Calculated properties

When a F substitutional on O in Mg<sub>15</sub>O<sub>19</sub>Zn<sub>4</sub> (R-3) is calculated with a hydrogen-like model (on r²SCAN's band mass) (remark: a hydrogen-like estimate), the F donor level below the conduction band minimum (HSE06) is 0.03 eV and the HSE06-calculated depth ΔE of the deepest defect level from the closer of E<sub>c</sub> and E<sub>v</sub> is 0.03 eV.